Simulation summary

[GGA-PBEsol] orthorhombic chromium monoboride, Cu_Cr, 1 of 12 replaced: substitution energy = 2.0 eV
[AM05] CoNiSi4 [P4/mmm, No. 123], Ga_Co, 1 of 4 replaced (remark: doubtful: it includes the strain energy of another functional's geometry): substitution energy = 3.9 eV
[RPBE] HfZr2CN2 [P-3m1, No. 164], P_C, 1 of 4 replaced (remark: doubtful: it includes the strain energy of another functional's geometry): substitution energy = 1.3 eV
[GGA-PBE] C14 HfOs2, Ti_Hf, 1 of 12 replaced: substitution energy = 0.5 eV
[PBE+D3(BJ)] NbWSe2Te2 [P-6m2, No. 187], Sb_W, 1 of 4 replaced: substitution energy = 2.7 eV
[DFT-LDA] GaAlNP [Pm, No. 6], O_N (next to 3 Al and 1 Ga), 1 of 8 replaced (remark: doubtful: it includes the strain energy of another functional's geometry): substitution energy = -2.1 eV
[MACE-MPA-0 (machine-learned potential)] Al2NP [P3m1, No. 156], Se_P, 1 of 9 replaced: substitution energy = -0.1 eV
[DFT-LDA] YScN2 [P3m1, No. 156], Pb_Y (site 1 of 3), 1 of 9 replaced: substitution energy = 6.1 eV
[PET-OMat-S (machine-learned potential)] Cu2GaBi [P-6m2, No. 187], Pb_Bi, 1 of 8 replaced: substitution energy = 0.1 eV
[LAK] B2 ruthenium monoaluminide [Pm-3m, No. 221], Au_Ru, 1 of 16 replaced (remark: doubtful: it includes the strain energy of another functional's geometry): substitution energy = 0.0 eV
[r2SCAN+SOC] ordered NbAs0.5P0.5 [Imm2, No. 44], Te_P, 1 of 9 replaced (remark: doubtful: it includes the strain energy of another functional's geometry): substitution energy = 2.1 eV
[GGA-PBE] MoSTe [P63mc, No. 186], W_Mo, 1 of 8 replaced (remark: doubtful: it includes the strain energy of another functional's geometry): substitution energy = 0.4 eV